DFT results

Calculations on Ag_Si in SiTa2 [I4/mcm] (substituted fraction x = 1/8) with DFT-LDA yield an average DOS within approximately ±0.4 eV of the Fermi level of 0.615 states/eV per atom.
Calculations on Co_Ru (site 1 of 2) in nine-layer rhombohedral BaO3Ru (x_Co = 16.7%) with r²SCAN+rVV10 yield an average DOS within approximately ±0.4 eV of the Fermi level of 0.324 states/eV per atom, a DOS spin polarization near E_F of 27.43 %, a total spin moment m_s of the cell of 2.93 μ_B and a largest atomic spin magnetic moment of 1.412 μ_B.
With r2SCAN meta-GGA, we obtain for Se_i[0] in NaSe8Ti5 [C2/m] (28-atom supercell) an average DOS within approximately ±0.4 eV of the Fermi level of 0.627 states/eV per atom.
With vdW-DF-cx, we obtain for GeSi3Sn4 [P1] an average DOS within approximately ±0.4 eV of the Fermi level of 0.098 states/eV per atom.
Calculations on BaSr2In [P4mm] with DFT (PBEsol) yield an average DOS within approximately ±0.4 eV of the Fermi level of 1.051 states/eV per atom.
With DFT-LDA, we obtain for Ga_Al in Al2CuZr [P4/mmm] (substituted fraction x = 1/16) an average DOS within approximately ±0.4 eV of the Fermi level of 0.403 states/eV per atom.
Calculations on Y substituting for Sc in Sc2Pd8Te [P4/mmm] (1 in 6) with r²SCAN+SOC yield an average DOS within approximately ±0.4 eV of the Fermi level of 0.294 states/eV per atom.
Calculations on V_Pd[0] in Pd2YZn4 [P42/mnm] (28-atom supercell) with HSE06 hybrid DFT yield an average DOS within approximately ±0.4 eV of the Fermi level of 0.322 states/eV per atom.
With r²SCAN+SOC, we obtain for Hf4SSeZr2 [Amm2] an average DOS within approximately ±0.4 eV of the Fermi level of 0.572 states/eV per atom and a ZrHf2S–ZrHf2Se mixing energy (Cmcm endmembers as reference) of 2.934 meV per atom.
With DFT-LDA, we obtain for Ag_Ir in IrPdTi6 [Pm-3] (substituted fraction x = 1/4) an average DOS within approximately ±0.4 eV of the Fermi level of 1.389 states/eV per atom.
Calculations on Ru_W[0] in NbRu2Ta3W2 [Pmm2] (32-atom supercell) with r²SCAN+SOC (remark: doubtful: the average over energy may be far from the value at the Fermi level itself, and can even change the other way) yield an average DOS within approximately ±0.4 eV of the Fermi level of 0.516 states/eV per atom.
Calculations on GaPt8 [I4/mmm] with HSE12 yield an average DOS within approximately ±0.4 eV of the Fermi level of 0.654 states/eV per atom.
With DFT (PBEsol), we obtain for Au_Ag (site 2 of 5) in AgCu [P4mm] (substituted fraction x = 1/20) an average DOS within approximately ±0.4 eV of the Fermi level of 0.284 states/eV per atom.
Calculations on AlCu4Ge3Y2 [P-4m2] with HISS yield an average DOS within approximately ±0.4 eV of the Fermi level of 0.249 states/eV per atom.
With DFT (PBEsol), we obtain for TaCr5 [Cmmm] an average DOS within approximately ±0.4 eV of the Fermi level of 0.672 states/eV per atom.
With DFT (PBEsol), we obtain for Nb substituting for Ti in K2TiFeO6 [P4mm] (1 in 4) an average DOS within approximately ±0.4 eV of the Fermi level of 0.272 states/eV per atom, a total spin moment m_s of the cell of 11.23 μ_B and a largest atomic spin magnetic moment of 1.928 μ_B.